Calculated properties

DFT (r2SCAN) gives Pt1 Sc1 Zn3 in No. 221 a reflectance (λ = 450 nm) of 42 %, a reflectance (λ = 550 nm) of 50 %, a reflectance (λ = 633 nm) of 56 % and a reflectance (λ = 650 nm) of 57 %.

DFT (r2SCAN) gives Ti2Rh5Au in Pbam a reflectance (λ = 450 nm) of 70 %, a reflectance (λ = 550 nm) of 63 %, a reflectance (λ = 633 nm) of 64 % and a reflectance (λ = 650 nm) of 65 %.

DFT (r2SCAN) gives Ca1 Ga1 Ni1 in No. 62 a reflectance (λ = 450 nm) of 48 %, a reflectance (λ = 550 nm) of 52 %, a reflectance (λ = 633 nm) of 55 % and a reflectance (λ = 650 nm) of 58 %.

DFT (r2SCAN) gives Au4 Hf1 Mg1 in No. 12 a reflectance (λ = 450 nm) of 45 %, a reflectance (λ = 550 nm) of 49 %, a reflectance (λ = 633 nm) of 50 % and a reflectance (λ = 650 nm) of 49 %.

DFT (r2SCAN) predicts that Mg3Rh2CuIn3 in P-62m has a reflectance (λ = 450 nm) of 52 %, a reflectance (λ = 550 nm) of 64 %, a reflectance (λ = 633 nm) of 70 % and a reflectance (λ = 650 nm) of 71 %.

DFT (r2SCAN) predicts that Hf4WZn3 in P4/mmm has a reflectance (λ = 450 nm) of 48 %, a reflectance (λ = 550 nm) of 51 %, a reflectance (λ = 633 nm) of 51 % and a reflectance (λ = 650 nm) of 51 %.

DFT (r2SCAN) gives Pd5 Pt1 Zn6 in No. 71 a reflectance (λ = 450 nm) of 48 %, a reflectance (λ = 550 nm) of 53 %, a reflectance (λ = 633 nm) of 63 % and a reflectance (λ = 650 nm) of 65 %.

DFT (r2SCAN) gives Mo1 Ru1 Ti2 in No. 123 a reflectance (λ = 450 nm) of 54 %, a reflectance (λ = 550 nm) of 57 %, a reflectance (λ = 633 nm) of 57 % and a reflectance (λ = 650 nm) of 57 %.

DFT (r2SCAN) gives Ca2 Ir3 Pd1 Si4 in No. 115 a reflectance (λ = 450 nm) of 47 %, a reflectance (λ = 550 nm) of 60 %, a reflectance (λ = 633 nm) of 66 % and a reflectance (λ = 650 nm) of 67 %.

DFT (r2SCAN) gives SmRu2Si2 in I4/mmm a reflectance (λ = 450 nm) of 37 %, a reflectance (λ = 550 nm) of 47 %, a reflectance (λ = 633 nm) of 48 % and a reflectance (λ = 650 nm) of 47 %.

DFT (r2SCAN) predicts that YPt2Ge in Pnma has a reflectance (λ = 450 nm) of 49 %, a reflectance (λ = 550 nm) of 53 %, a reflectance (λ = 633 nm) of 54 % and a reflectance (λ = 650 nm) of 53 %.

DFT (r2SCAN) gives La1 Sc2 Y1 in No. 65 a reflectance (λ = 450 nm) of 58 %, a reflectance (λ = 550 nm) of 61 %, a reflectance (λ = 633 nm) of 61 % and a reflectance (λ = 650 nm) of 62 %.